| compound | symmetry | case | theory | remark | result |
|---|---|---|---|---|---|
| ordered W0.5Mo0.5S0.5Se1.5 | P3m1, no. 156 | N_S, substitution level 1/4 | SevenNet-l3i5 (machine-learned potential) | doubtful: it includes the strain energy of another functional's geometry | substitutional energy 2.46 eV |
| ordered FeTe0.75S1.25 | R3, no. 146 | - | DFT (PBE) | - | formation enthalpy -0.29 eV per atom |